Crystal	Symmetry	Theory	Result
Cs2AgPdCl5	P4/mmm	HSE	average volume per atom 31 Å^3/atom
Na$_{3}$Ge$_{3}$AsP$_{2}$	P3m1, no. 156	r²SCAN	total magnetic moment per atom 0.0 μ_B/atom